Calculated properties

| crystal | symmetry | system | theory | result |
|---|---|---|---|---|
| CaCrF4 | I41md | - | DFT-PBE | formation energy -3.02 eV atom⁻¹ |
| Sb1 Se2 Tl1 | P$\bar{1}$, no. 2 | - | r²SCAN+rVV10 | bulk elastic modulus 26 GPa |
| C3PN3 | R3m | - | r²SCAN+D4 | atomic volume 15.0 Å³ per atom |
| tribarium tungstate | R$\bar{3}$c, no. 167 | - | DFT-r2SCAN | crystallographic density D$_x$ 6.39 g/cc; decomposition energy (negative if stable) 44 meV/atom; E$_{coh}$ 6.01 eV atom⁻¹ |
| Ba2 Mo2 O9 Ti3 | P4/mmm, no. 123 | spin-paired calculation | DFT-PBE | crystallographic density D$_x$ 6.25 g/cc; E$_{coh}$ 6.40 eV atom⁻¹; Fermi-level density of states 0.30 per eV per atom |
| Ca1 Fe4 Sb12 | Im$\bar{3}$, no. 204 | - | DFT-r2SCAN | maximum local moment m$_{max}$ 1.45 μB; J$_s$ 0.00 T; abs(P(E$_F$)) 0.0 %; E(lowest non-FM order) − E(FM) -46 meV per magnetic atom |
| G-phase Sc$_6$Co$_{16}$Si$_7$ | - | - | DFT-r2SCAN | crystallographic density D$_x$ 6.38 g/cc; decomposition energy (negative if stable) -12 meV/atom; E$_{coh}$ 5.11 eV atom⁻¹; Fermi-level density of states 0.67 per eV per atom |
| vanadium(II) bromide | Pnnm, no. 58 | - | r²SCAN+U | maximum local moment m$_{max}$ 2.61 μB; J$_s$ 0.46 T; E(lowest non-FM order) − E(FM) 4.3 meV per magnetic atom |
| Al1 C2 Na1 O6 | R32, no. 155 | - | DFT-HSE06 | formation energy -1.93 eV atom⁻¹ |
| Ga1 Li2 Mg1 | F$\bar{4}$3m, no. 216 | - | DFT-r2SCAN | magnetization M 0.00 Bohr magnetons per atom |
| Al2 Bi2 Cr2 O9 | Pbam, no. 55 | - | DFT-r2SCAN | formation energy -2.36 eV atom⁻¹ |
| zirconium monochloride | P$\bar{3}$m1, no. 164 | - | PBEsol with the coupling to phonons | electronic heat capacity coefficient γ$_{el}$ 7.54 mJ/(mol K²) |
| Br1 H1 La1 | R$\bar{3}$m, no. 166 | - | r²SCAN+rVV10 | magnetization M 0.00 Bohr magnetons per atom |
| TlMgCl3 | Pnma | - | DFT-r2SCAN | crystallographic density D$_x$ 4.52 g/cc; E$_{coh}$ 3.32 eV atom⁻¹ |
| Cu1 Te2 Y1 | P3m1, no. 156 | - | r²SCAN+rVV10 | atomic volume 27.7 Å³ per atom |
| Na2OsSbO6 | C2/m | - | DFT-r2SCAN | magnetization M 0.00 Bohr magnetons per atom |